(0001)-oriented Sn6PtSr2 surface in #164, 12.0 Å thick | HSE06 hybrid DFT | theoretical band gap: 0.00 eV
(0 0 1)-oriented AgCa2N surface in #63, 9.8 Å thick | HSE06 hybrid DFT | theoretical band gap: 0.00 eV
TiAg, (101) film, about 14 Å thick, with Au for the outermost Ag | HSE06 hybrid DFT | theoretical band gap: 0.00 eV
ScZrN2 in R-3m, (11-20) surface, 8.0 Å film | HSE12s | theoretical band gap: 0.00 eV
GdFe2B2 in I4/mmm, (100) surface, 7.2 Å film | PBEsol+DMFT (remark: 4f levels left out) | theoretical band gap: 0.00 eV
(11-20)-oriented MoTa2Ti6 surface in #147, 11.8 Å thick | HSE06 hybrid DFT | theoretical band gap: 0.00 eV
(1 0 0)-oriented Cr2Zr3N5 surface in #12, 17.5 Å thick | HSE12s | theoretical band gap: 0.00 eV
In2Se in #194 | r2SCAN+SOC | theoretical band gap: 0.00 eV
(1 1 0)-oriented Ga2ZnIr3 surface in #123, 6.4 Å thick | HSE06 hybrid DFT | theoretical band gap: 0.00 eV
(11-20)-oriented SnGe4S2Te3 surface in #160, 6.1 Å thick | DFT-LDA | theoretical band gap: 0.83 eV
InAuNb in #194 | PBEsol+DMFT | theoretical band gap: 0.00 eV
Ga2Zn2Sc in #139 | HSE06 hybrid DFT | theoretical band gap: 0.00 eV
Ni3PtCo3 in #176 | DFT (PBEsol) | theoretical band gap: 0.00 eV
BiSbSeTe2 in #8, nanosheet, 1L | HISS | theoretical band gap: 1.24 eV
Ni2CoSi3 in #123 | MVS | theoretical band gap: 0.00 eV
(11-20)-oriented InZr4GeN2 surface in #187, 4.9 Å thick | HSE06 hybrid DFT | theoretical band gap: 0.00 eV
(1 0 0)-oriented Cs3H2F surface in #139, 10.8 Å thick | HSE06 hybrid DFT | theoretical band gap: 2.56 eV
NpTe in Pm-3m, (110) surface, 13.1 Å film | DFT (PBEsol) | theoretical band gap: 0.00 eV
Hg4CdS2Se3 in #44 | SOGGA | theoretical band gap: 0.00 eV
MnB4, thin film exposing the (010) face, approx. thickness 11 Å, Ga instead of the outermost B | HISS | theoretical band gap: 0.00 eV
(0 1 0)-oriented AlZn5Y6 surface in #65, 15.0 Å thick | HSE06 hybrid DFT | theoretical band gap: 0.00 eV
TiFe2Ga in Fm-3m, (110) surface, 6.1 Å film | DFT (PBEsol) (remark: doubtful) | theoretical band gap: 0.00 eV
(11-20)-oriented In2CuNi2 surface in #156, 8.4 Å thick | r2SCAN+rVV10 | theoretical band gap: 0.00 eV
(11-20)-oriented AlSr surface in #166, 11.2 Å thick | HSE06 hybrid DFT | theoretical band gap: 0.00 eV